DFT results

At the GGA-PBEsol level, Mg2AgCd (Fm-3m) (at 8 GPa) shows a volume of 17 Å³/atom. According to PBE+D3(BJ), WNbSe4 (P-6m2) has a volume of 20 Å³/atom. At the PBE+D3(BJ) level, HfZrSe4 (P-3m1) (+2.25% biaxial strain in the (0001) plane) shows a volume of 25 Å³/atom. At the GGA-PBE level, BaSrIn4Bi4 (P-3m1) shows a volume of 39 Å³/atom.